- F6HgIP in P1, no. 1: r2SCAN+rVV10 shifted to the HSE06 gap refractive index at 589 nm for light polarized at 26° to b 1.59, 589 nm refractive index for polarization 21° off the c-axis 1.72, refractive index na at 589 nm 2.42
- RbYCoCl6 in C2: r2SCAN+U+rVV10 shifted to the HSE06 gap refractive index nc at 589 nm 1.68, refractive index na at 589 nm 1.70, refractive index along the b axis at 589 nm 1.70
- GaO8RbSe2 in P-3, no. 147: r2SCAN shifted to the HSE06 gap refractive index at 589 nm (E ⊥ c) 1.70, refractive index nc at 589 nm 1.69
- Lu3O3P in C2/m, no. 12: r2SCAN shifted to the HSE06 gap index of refraction at 13° to the a-axis for a wavelength of 589 nm 2.52, 589 nm refractive index for polarization 42° off the c-axis 2.65, refractive index along the b axis at 589 nm 3.24
- CsLiZnTe2 in I-4m2: r2SCAN shifted to the HSE06 gap + SOC refractive index at 589 nm (E ⊥ c) 2.63, refractive index nc at 589 nm 2.54
- K2O5TiZr in Cmc21, no. 36: r2SCAN shifted to the HSE06 gap refractive index na at 589 nm 1.89, refractive index along the b axis at 589 nm 1.90, refractive index nc at 589 nm 1.88
- HI3Zr in Ima2, no. 46: r2SCAN+rVV10 shifted to the HSE06 gap refractive index na at 589 nm 2.05, refractive index along the b axis at 589 nm 2.39, refractive index nc at 589 nm 2.17
- O6Pd3PtRb2 in R-3m, no. 166: r2SCAN shifted to the HSE06 gap refractive index at 589 nm (E ⊥ c) 2.39, refractive index nc at 589 nm 1.95
- FeMgO7P2 in P-1, no. 2: r2SCAN+U shifted to the HSE06 gap 589 nm refractive index for polarization 42° off the c-axis 1.67, index of refraction at 55° to the a-axis for a wavelength of 589 nm 1.69, refractive index at 589 nm for light polarized at 30° to b 1.70
- Mg4O9Sb2 in P-1, no. 2: r2SCAN shifted to the HSE06 gap refractive index at 589 nm for light polarized at 30° to b 1.81, RI at 589 nm (almost normal to the bc plane) 1.84, 589 nm refractive index for polarization 21° off the c-axis 1.85
- Na2BiNpO6 in P21/c: r2SCAN shifted to the HSE06 gap index of refraction at 20° to the a-axis for a wavelength of 589 nm 2.56, 589 nm refractive index for polarization 54° off the c-axis 2.59, refractive index along the b axis at 589 nm 2.60
- BiRbS4Si in P21/c, no. 14: r2SCAN shifted to the HSE06 gap + SOC refractive index approximately perpendicular to (001) at a wavelength of 589 nm 2.67, refractive index along the b axis at 589 nm 2.91, index of refraction at 9° to the a-axis for a wavelength of 589 nm 2.97
- Ca2HfN4Zr in P2/m, no. 10: r2SCAN shifted to the HSE06 gap refractive index at 589 nm normal to the ab plane 3.24, refractive index na at 589 nm 3.43, refractive index along the b axis at 589 nm 3.43
- CuMg14NiO16 in P4/mmm, no. 123: r2SCAN+U shifted to the HSE06 gap refractive index at 589 nm (E ⊥ c) 1.72, refractive index nc at 589 nm 1.95
- BrCrLi6O5 in I-4m2, no. 119: r2SCAN+U shifted to the HSE06 gap refractive index at 589 nm (E ⊥ c) 1.86, refractive index nc at 589 nm 1.85
- Cl2Cs2F2Mn in I4/mmm, no. 139: r2SCAN+U+rVV10 shifted to the HSE06 gap refractive index at 589 nm (E ⊥ c) 1.66, refractive index nc at 589 nm 1.69
- Br10NiTb6 in P-1, no. 2: r2SCAN+rVV10 shifted to the HSE06 gap 589 nm refractive index for polarization 46° off the c-axis 1.61, index of refraction at 39° to the a-axis for a wavelength of 589 nm 1.86, refractive index at 589 nm for light polarized at 30° to b 1.80
- Bi2O6ScY in R3, no. 146: r2SCAN shifted to the HSE06 gap + SOC refractive index at 589 nm (E ⊥ c) 2.39, refractive index nc at 589 nm 2.33
- SrCa2PbBr8 in P2/m: r2SCAN+rVV10 shifted to the HSE06 gap 589 nm refractive index for polarization 20° off the c-axis 1.91, index of refraction at 19° to the a-axis for a wavelength of 589 nm 1.92, refractive index along the b axis at 589 nm 1.94
- Fr2KNbTe4 in I-42m, no. 121: r2SCAN+rVV10 shifted to the HSE06 gap refractive index at 589 nm (E ⊥ c) 2.90, refractive index nc at 589 nm 2.93
- Mg2PSe in Cm, no. 8: r2SCAN shifted to the HSE06 gap refractive index along the b axis at 589 nm 2.41, index of refraction at 17° to the a-axis for a wavelength of 589 nm 2.48, 589 nm refractive index for polarization 28° off the c-axis 2.65
- CaY2SnO6 in R-3: r2SCAN shifted to the HSE06 gap refractive index at 589 nm (E ⊥ c) 1.92, refractive index nc at 589 nm 1.88
- Rb2GeCl5F in I4mm: r2SCAN+rVV10 shifted to the HSE06 gap refractive index at 589 nm (E ⊥ c) 1.74, refractive index nc at 589 nm 1.71
- CsO8P2Re in P-3, no. 147: r2SCAN shifted to the HSE06 gap refractive index at 589 nm (E ⊥ c) 1.40, refractive index nc at 589 nm 1.90
- Li4MnO6Si in C2, no. 5: r2SCAN+U shifted to the HSE06 gap refractive index at 589 nm normal to the ab plane 1.93, refractive index along the b axis at 589 nm 2.09, refractive index na at 589 nm 2.10
- C14H12N2O4 in P-1, no. 2: r2SCAN+rVV10 shifted to the HSE06 gap index of refraction at 29° to the a-axis for a wavelength of 589 nm 1.51, RI (λ = 589 nm, close to the ac-plane normal) 1.93, 589 nm refractive index for polarization 34° off the c-axis 2.12
- Cl5MnRb2 in I4mm, no. 107: r2SCAN+U+rVV10 shifted to the HSE06 gap refractive index at 589 nm (E ⊥ c) 2.26, refractive index nc at 589 nm 1.89
- Gd2OSeF2 in P63/m: r2SCAN shifted to the HSE06 gap refractive index at 589 nm (E ⊥ c) 2.14, refractive index nc at 589 nm 2.25
- Cs4AgAuBr2 in I4/mmm: r2SCAN+rVV10 shifted to the HSE06 gap refractive index at 589 nm (E ⊥ c) 2.19, refractive index nc at 589 nm 2.16
- EuSeO3 in Pnma: r2SCAN shifted to the HSE06 gap refractive index na at 589 nm 1.96, refractive index along the b axis at 589 nm 2.63, refractive index nc at 589 nm 2.32
- Br8Ga2NpPb in P2/m, no. 10: r2SCAN+rVV10 shifted to the HSE06 gap index of refraction at 44° to the a-axis for a wavelength of 589 nm 1.65, 589 nm refractive index for polarization 43° off the c-axis 1.87, refractive index along the b axis at 589 nm 2.12
- C10H4N4S4 in P21/c, no. 14: r2SCAN+rVV10 shifted to the HSE06 gap index of refraction at 34° to the a-axis for a wavelength of 589 nm 2.23, 589 nm refractive index for polarization 46° off the c-axis 2.71, refractive index along the b axis at 589 nm 3.31